DFT results

At the r²SCAN+rVV10 level, the nickel gallium selenide NiGa<sub>11</sub>Se<sub>30</sub> (P1, No. 1) shows a magnetic moment of 0.00 μ_B/atom.
According to r²SCAN+U, the gadolinium ruthenium oxide Gd<sub>2</sub>Ru<sub>2</sub>O<sub>7</sub> (Fd-3m, No. 227) (remark: the magnetic order is undecided) has a magnetic moment of 0.00 μ_B/atom.
According to revTPSS, CaMg11Al (C2/m) has a magnetic moment of 0.00 μ_B/atom.
According to r²SCAN, intermetallic ScAl<sub>2</sub> (Cmmm, No. 65) has a magnetic moment of 0.00 μ_B/atom.
According to r²SCAN, the magnesium titanium silicide MgTi<sub>2</sub>Si<sub>2</sub> (P4/mbm, No. 127) has a magnetic moment of 0.00 μ_B/atom.
At the r²SCAN+rVV10 level, RbAuSe (Cmcm) shows a magnetic moment of 0.00 μ_B/atom.
At the r²SCAN level, CuHg2AlSe4 (I-4) shows a magnetic moment of 0.00 μ_B/atom.
According to r²SCAN, the lanthanum aluminum germanide LaAl<sub>3</sub>Ge<sub>3</sub> (P6<sub>3</sub>/mmc, No. 194) has a magnetic moment of 0.00 μ_B/atom.
At the HSE level, the yttrium scandium nitride YSc<sub>2</sub>N<sub>3</sub> (P-3m1, No. 164) shows a magnetic moment of 0.00 μ_B/atom.
At the r²SCAN+U level, 3R-RhCuO<sub>2</sub> shows a magnetic moment of 0.00 μ_B/atom.
According to r²SCAN, Fe6AlGe (P4/mmm) has a magnetic moment of 1.88 μ_B/atom.
At the GGA-PBEsol level, the strontium bismuth arsenide Sr<sub>8</sub>Bi<sub>5</sub>As (I-4, No. 82) shows a magnetic moment of 0.00 μ_B/atom.
At the r²SCAN level, intermetallic TaPd<sub>6</sub>Pt (I4/mmm, No. 139) shows a magnetic moment of 0.00 μ_B/atom.
At the optB86b-vdW level, Ge<sub>2</sub>Te<sub>3</sub> (P-31m, No. 162) shows a magnetic moment of 0.00 μ_B/atom.
According to r²SCAN, the silver mercury indium sulfide AgHg<sub>2</sub>InS<sub>4</sub> (I-42m, No. 121) has a magnetic moment of 0.00 μ_B/atom.
At the r²SCAN level, Aurivillius-phase Nb<sub>2</sub>Bi<sub>2</sub>SrO<sub>9</sub> (Cmc2<sub>1</sub>, No. 36) shows a magnetic moment of 0.00 μ_B/atom.
According to HSE, the magnesium zinc sulfide MgZnS<sub>2</sub> (P-4m2, No. 115) has a magnetic moment of 0.00 μ_B/atom.
According to r²SCAN, Sr2MgWO6 (Fm-3m) has a magnetic moment of 0.00 μ_B/atom.
According to r²SCAN, the magnesium cadmium sulfide MgCd<sub>4</sub>S<sub>5</sub> (I-4, No. 82) has a magnetic moment of 0.00 μ_B/atom.
At the r²SCAN+rVV10 level, Ti2SnO6 (P42/mnm) shows a magnetic moment of 0.00 μ_B/atom.
At the r²SCAN+rVV10 level, the rubidium lead telluride Rb<sub>2</sub>Pb<sub>2</sub>Te<sub>3</sub> (C2/c, No. 15) shows a magnetic moment of 0.00 μ_B/atom.
At the r²SCAN+U level, Co<sub>3</sub>Cu<sub>3</sub>Te<sub>2</sub>O<sub>12</sub> (I2<sub>1</sub>3, No. 199) (remark: the magnetic order is undecided) shows a magnetic moment of 0.30 μ_B/atom.
At the r²SCAN+rVV10 level, Ho4OsTe (Pnma) (remark: 4f moments left out) shows a magnetic moment of 0.00 μ_B/atom.
According to r²SCAN, intermetallic Ta<sub>4</sub>NbRe<sub>3</sub> (Pmmm, No. 47) has a magnetic moment of 0.00 μ_B/atom.
According to r²SCAN, intermetallic V<sub>2</sub>Mn<sub>3</sub>Ga (P-3m1, No. 164) has a magnetic moment of 0.74 μ_B/atom.
At the HSE level, Zn7Ni8SnO16 (R-3m) shows a magnetic moment of 0.00 μ_B/atom.
According to r²SCAN+rVV10, the copper mercury sulfide Cu<sub>2</sub>Hg<sub>3</sub>S<sub>4</sub> (C2/c, No. 15) has a magnetic moment of 0.00 μ_B/atom.
According to GGA-PBEsol, the yttrium tantalum germanide YTaGe (P4/nmm, No. 129) has a magnetic moment of 0.17 μ_B/atom.
At the r²SCAN+rVV10 level, the hafnium zirconium nitride HfZr<sub>2</sub>N<sub>2</sub> (P-3m1, No. 164) shows a magnetic moment of 0.00 μ_B/atom.
At the r²SCANh level, half-Heusler SnNiTh shows a magnetic moment of 0.00 μ_B/atom.
According to r²SCAN, BaPd6Ga4 (P-6m2) has a magnetic moment of 0.00 μ_B/atom.
At the r²SCAN level, CrNi14Ge (P4/mmm) shows a magnetic moment of 0.31 μ_B/atom.